DFT results

compound  space group  theory  volume [Å³ per atom]
Ba-Pd-Au compound Ba$_{8}$PdAu$_{3}$  R$\bar{3}$m  r²SCAN+rVV10  46.6
SnTaS$_{4}$ (tin tantalum sulfide)  C2/m  r²SCAN+rVV10  22.0
Sc-Co-Ga compound Sc$_{3}$Co$_{2}$Ga$_{7}$  P2/m  r2SCAN  16.6
TlCuPdF5  Imma  r2SCAN  15.5
Sr-Pd-Bi compound Sr$_{2}$Pd$_{3}$Bi$_{2}$  C2/m  r²SCAN+rVV10  24.5
BiSc6Se3S2  C2/m  r2SCAN  20.6
Ti-Nb-Rh compound Ti$_{2}$NbRh$_{3}$  P4/mmm  r2SCAN  15.0
C$_{2}$NdO$_{6}$Rb  C2/c  r2SCAN  14.5
MoFeSi (molybdenum iron silicide)  Pnma  r2SCAN  13.1
S$_{3}$Te$_{4}$Y$_{8}$Zn  R$\bar{3}$m  r²SCAN+rVV10  25.4
Co5RuGa6  Cmmm  r2SCAN  11.9
Sr-Ir-Zn compound SrIr$_{3}$Zn$_{2}$  P6/mmm  r2SCAN  17.5
YAcNpO6  P-31c  r2SCAN  16.6
Sr-Ag-Ga compound SrAg$_{6}$Ga$_{4}$  P$\bar{6}$m2  r2SCAN  19.1
Cu$_{2}$U$_{3}$S$_{7}$ (copper uranium sulfide)  P6$_{3}$  r2SCAN  19.8
Fe-Pd-Pt compound FePd$_{5}$Pt$_{2}$  Pbam  r2SCAN  14.8